Calculated properties

Task: estimate the r2SCAN+rVV10 result for Tl2CuSnS4 (I-4).
Answer: in-plane (ab) hole effective mass 1.1 m_e and c-axis hole mass m_h,c 3.6 m_e

Task: estimate the r2SCAN meta-GGA result for BaEuAg2Se2F2 (P4mm).
Answer: DOS at E_F 0.15 per eV per atom